Calculated properties

We ran r2SCAN on amorphous As27S31Se28Te14 (remark: a learned potential made the glass) and found that its static dielectric constant ε0 is 11.0.

When amorphous Al55Hf26La19 oxide is calculated with r2SCAN (remark: a learned potential made the glass), the static dielectric constant ε0 is 14.7.

We ran r2SCAN on amorphous Y20.2Hf16.5O63.3 (remark: a learned potential made the glass) and found that its static dielectric constant ε0 is 18.7.

We ran r2SCAN on amorphous Si–Mg–O–N (32 at.% Si, 2.8 at.% Mg, 61.9 at.% O and 3.3 at.% N) (remark: a learned potential made the glass) and found that its static dielectric constant ε0 is 4.54.

When amorphous GeTeSe (atomic ratio Ge:Te:Se = 12:44:44) is calculated with r2SCAN (remark: a learned potential made the glass), the static dielectric constant ε0 is 22.5.

We ran r2SCAN on amorphous Ta25.8La3.9O70.3 (remark: a learned potential made the glass) and found that its static dielectric constant ε0 is 18.4.

When amorphous Ta24.4Zn7.3O68.3 is calculated with r2SCAN (remark: a learned potential made the glass), the static dielectric constant ε0 is 19.5.

When amorphous Zn13.2Al10.3In10.3Zr7.4O58.8 is calculated with r2SCAN (remark: a learned potential made the glass), the static dielectric constant ε0 is 14.6.

We ran r2SCAN on amorphous Hf63Zn37 oxide (remark: a learned potential made the glass) and found that its static dielectric constant ε0 is 17.4.

When amorphous Ta15.2Y9.7Hf7.5O67.6 is calculated with r2SCAN (remark: a learned potential made the glass), the static dielectric constant ε0 is 19.5.

We ran r2SCAN on amorphous Hf23Ga12.4O64.6 (remark: a learned potential made the glass) and found that its static dielectric constant ε0 is 16.3.

When amorphous Ti17.4Zn12Ba5.8Ta3.5O61.3 is calculated with r2SCAN (remark: a learned potential made the glass), the static dielectric constant ε0 is 19.4.

When amorphous Si29.6Zn5.6O64.8 is calculated with r2SCAN (remark: a learned potential made the glass), the static dielectric constant ε0 is 4.52.

We ran r2SCAN on amorphous In23.3Al7.9Zn7.9Ga2.5O58.4 (remark: a learned potential made the glass) and found that its static dielectric constant ε0 is 13.4.

When amorphous Sb35Ge15Se50 is calculated with r2SCAN (remark: a learned potential made the glass), the static dielectric constant ε0 is 28.4.

When amorphous Ti20.3Ta9.8Ge1.6O68.3 is calculated with r2SCAN (remark: a learned potential made the glass), the static dielectric constant ε0 is 25.9.

We ran r2SCAN on amorphous Zr21.8Ga6.4Ta5.4O66.5 (remark: a learned potential made the glass) and found that its static dielectric constant ε0 is 21.8.

We ran r2SCAN on amorphous Al–Si–O–N (24.4 at.% Al, 14.9 at.% Si, 49.2 at.% O and 11.5 at.% N) (remark: a learned potential made the glass) and found that its static dielectric constant ε0 is 8.20.

We ran r2SCAN on amorphous GeSbTeSe (atomic ratio Ge:Sb:Te:Se = 17:25:37:21) (remark: a learned potential made the glass) and found that its static dielectric constant ε0 is 33.3.

We ran r2SCAN on amorphous Ti29.7Zr3.7O66.7 (remark: a learned potential made the glass) and found that its static dielectric constant ε0 is 29.4.

We ran r2SCAN on amorphous Hf54Ta25Si14Y7 oxide (remark: a learned potential made the glass) and found that its static dielectric constant ε0 is 15.9.

When amorphous Al26.8Ti4.9Zr3.8Si2.3O62.2 is calculated with r2SCAN (remark: a learned potential made the glass), the static dielectric constant ε0 is 10.2.

We ran r2SCAN on amorphous Si20.9B5.7P5Li3.9O64.6 (remark: a learned potential made the glass) and found that its static dielectric constant ε0 is 4.12.

We ran r2SCAN on amorphous In25.3Zn9.8Si5.7O59.2 (remark: a learned potential made the glass) and found that its static dielectric constant ε0 is 12.9.